At the DFT-PBEsol level, O6 Pd2 Zr1 (space group P-31m) shows a shear modulus (VRH average) of 86.93 GPa, a Young's modulus (Voigt–Reuss–Hill average) of 229.5 GPa, a second-order elastic constant C11 of 346.2 GPa, a second-order elastic constant C12 of 176.2 GPa and a second-order elastic constant C13 of 174.7 GPa.